DFT results

Compound & Case & Functional & Remark & Dissociation energy for loss of one atom as an isolated adatom [eV] & E_4 + E_2 − E_N (adsorbed clusters, N the total number of atoms) [eV] \\
\hline
Ti 6-atom cluster supported on TiN(111) with a complete O layer occupying the next layer of N sites & best structure from the search, no reaction with the substrate & r²SCAN+rVV10 & this method missed its lab check; rests on an intact structure that is metastable against reacting with the surface; its magnetic state differs between methods; an idealized termination & -0.97 & -1.07 \\